First-principles data

Al2CaSi6O16 [P1, #1] by r2SCAN → static dielectric constant κ 5.5
ZrPbO4 [I4_1/a, #88] by PBE0 → static dielectric constant κ 83.8